Calculated properties

Crystal & Case & Theory & Bond distance R(Ru–H) [angstrom] & d_min(Ru–Ru) [angstrom] & Longest Ru-Ru bond distance [angstrom] \\
\hline
Ru(0001), with a quarter layer of O in hcp hollows (2×2) & surface Ru atom (bonded to H and 9 Ru; 1.2 Å below the adsorbate-free surface's top heavy atom; one of 2 alike) beside intact adsorbed SiMe3(NHSiMe3), coverage 0.99 per nm² & r²SCAN+rVV10 & 2.04 & 2.57 & 2.72 \\